Computed values

Compound & System & Method & Remark & Adsorption energy (negative if bound) [eV] \\
\hline
ZrCp(NMe2)3 adsorbed on fluorinated monoclinic ZrO2(-111), with 18.0 F per nm² & coverage 0.75 per nm², intact & HSE06-D3//r2SCAN+rVV10 & not checked against measurements; the surface is metastable, as it has a lower form; a bond of the surface opens & -1.40 \\